r2SCAN meta-GGA gives SrCuScS3 (space group Cmcm) (for T = 600 K) a phonon thermal conductivity of 1.4 W/(m K), a monoisotopic lattice thermal conductivity of 1.4 W/(m K), a phonon thermal conductivity κph in grains of size 100 nm of 1.2 W/(m K), a phononic thermal diffusivity of 0.71 mm²/s, a volumetric heat capacity at constant volume of 2.02 MJ/(m³ K) and an anharmonic linewidth/frequency (heat-capacity-weighted, %) of 5.9.
r2SCAN meta-GGA gives Be2PN3 (space group Cmc21) (for T = 600 K) a lattice thermal conductivity along the a axis of 35 W/(m K), a LTC along the b-axis of 40 W/(m K) and a lattice part of the thermal conductivity along c of 50 W/(m K).
r2SCAN meta-GGA predicts that SrYCuS3 (space group P21/m) (for T = 300 K) has a phonon thermal conductivity of 2.3 W/(m K), a monoisotopic lattice thermal conductivity of 2.3 W/(m K), a phonon thermal conductivity κph in grains of size 100 nm of 1.7 W/(m K), a phononic thermal diffusivity of 1.4 mm²/s, a volumetric heat capacity at constant volume of 1.70 MJ/(m³ K) and an anharmonic linewidth/frequency (heat-capacity-weighted, %) of 3.7.
r2SCAN meta-GGA predicts that gallium(III) arsenate (GaAsO4) (space group I41md) (for T = 600 K) has a lattice thermal conductivity along the a axis of 5.8 W/(m K), a LTC along the b-axis of 5.8 W/(m K) and a lattice part of the thermal conductivity along c of 9.0 W/(m K).
r²SCAN+U gives calcium manganese oxide (CaMnO3) (space group R-3) (for T = 300 K) a phonon thermal conductivity of 9.5 W/(m K), a monoisotopic lattice thermal conductivity of 9.5 W/(m K), a phonon thermal conductivity κph in grains of size 100 nm of 6.2 W/(m K), a phononic thermal diffusivity of 3.5 mm²/s, a volumetric heat capacity at constant volume of 2.69 MJ/(m³ K) and an anharmonic linewidth/frequency (heat-capacity-weighted, %) of 1.8. When CaMnO3 (orthorhombic perovskite, Pnma) is measured, the thermal conductivity is 3.5 W/(m K) (undoped, approximate).
r²SCAN+rVV10 predicts that La5GaSe8 (space group I-4) (for T = 300 K) has a lattice thermal conductivity along the a axis of 0.72 W/(m K), a LTC along the b-axis of 0.72 W/(m K) and a lattice part of the thermal conductivity along c of 0.82 W/(m K).
r²SCAN+rVV10 gives BiSb3Te6 (space group Cm) (for T = 300 K) a lattice thermal conductivity along the a axis of 0.54 W/(m K), a LTC along the b-axis of 1.6 W/(m K) and a lattice part of the thermal conductivity along c of 1.6 W/(m K). Experiment gives Bi0.5Sb1.5Te3 (alloy, R-3m) a thermal conductivity of 0.7 W/(m K) (single crystal, in the basal plane, 298 K, lattice part, p-type) and a thermal conductivity of 0.9 W/(m K) (along c, 298 K).
r2SCAN meta-GGA predicts that SrZn2As2 (space group P-3m1) (for T = 300 K) has a lattice thermal conductivity along the a axis of 5.9 W/(m K), a LTC along the b-axis of 5.9 W/(m K) and a lattice part of the thermal conductivity along c of 3.3 W/(m K).